First-principles data

At the r2SCAN molecular dynamics level, the recoil ejection of O from the surface of clean wurtzite ZnO(10-10) surface (O recoil of 7.89 eV, one trajectory, polar 25° from the outward normal, azimuth random among open directions, O outermost with 3 bonds to surface Zn atoms, 1.34 nm² cell, 0 K) shows a rise of the O (at 6.59 fs) of 0.57 Å, a rise of the O (at 12.87 fs) of 1.05 Å, a rise of the O (at 20.38 fs) of 1.51 Å, a rise of the O (at 32.36 fs) of 2.06 Å, a rise of the O (at 46.27 fs) of 2.54 Å and a rise of the O (at 64.04 fs) of 3.01 Å.
At the r2SCAN molecular dynamics level, the recoil ejection of O from the surface of uncovered RuO2(110) substrate (outermost O atom with 2 O-Ru bonds to the surface, 6.021 eV recoil along the outward surface normal, 1.18 nm² cell, 0 K, single trajectory) shows a rise of the O (at 6.6 fs) of 0.53 Å, a rise of the O (at 14.87 fs) of 1.06 Å, a rise of the O (at 26.24 fs) of 1.58 Å, a rise of the O (at 39.36 fs) of 2.02 Å and a rise of the O (at 60.36 fs) of 2.55 Å.
According to r2SCAN molecular dynamics, the recoil ejection of O from the surface of clean Al(111) surface after addition of 10.9 O/nm² (10.81 eV primary knock-on atom O, 0.02 Å deeper than the outermost atom, 3 O–Al bonds to the slab, directed along the normal toward vacuum, 0.83 nm² cell, 0 K, one simulation) has a rise of the O (at 4.82 fs) of 0.54 Å, a rise of the O (at 10.29 fs) of 1.07 Å, a rise of the O (at 15.91 fs) of 1.51 Å, a rise of the O (at 24.4 fs) of 2.04 Å, a rise of the O (at 34.61 fs) of 2.57 Å and a rise of the O (at 44.48 fs) of 3.01 Å.
According to r2SCAN molecular dynamics, the recoil ejection of O from the surface of reconstructed bare β-Ga2O3(010) (O recoil of 9.368 eV, one trajectory, polar 50° from the outward normal, azimuth random among open directions, O outermost with 2 bonds to surface Ga atoms, 1.37 nm² cell, 0 K) has a rise of the O (at 7.97 fs) of 0.52 Å, a rise of the O (at 17.2 fs) of 1.04 Å, a rise of the O (at 27.83 fs) of 1.52 Å, a rise of the O (at 43.35 fs) of 2.01 Å and a rise of the O (at 66.94 fs) of 2.53 Å.